| Compound | Space group | System | Method | Theoretical band gap [eV] | measured |
|---|---|---|---|---|---|
| Sr3Sc4O9 | R-3m | - | B3PW91 | 4.54 | - |
| BiO2 | C2/c | +1% uniaxial strain along [001] | HISS | 3.22 | unstrained BiO2 (monoclinic, C2/c): optical gap 2.0 eV (powder, UV-Vis diffuse reflectance) |
| monoclinic ordered In0.2Ga0.6Al0.2As0.4Sb0.6 | Cm, No. 8 | at 4.5 GPa | GLLB-SC | 0.92 | - |
| orthorhombic Ag2 In1 | Cmcm, No. 63 | (001)-plane biaxial strain: +0.75% | HSE | 0.00 | - |
| tetragonal Ni1 Si2 | I4/mcm, No. 140 | same cell size and shape as NiAl2 | HSE | 0.00 | - |
| orthorhombic Au1 Sn2 | Pnnm, No. 58 | (010)-plane biaxial strain: +1.5% | rev-vdW-DF2 | 0.00 | unstrained Au1 Sn2 (Pbca): band gap 0 eV (a metal, no gap) |
| cubic Ni1 P4 Pd3 Ru4 | P-43m, No. 215 | - | HSEsol | 0.00 | - |
| rhombohedral Ca1 In2 O6 Sn1 | R3, No. 146 | at 6 GPa | GGA-PBEsol | 1.96 | - |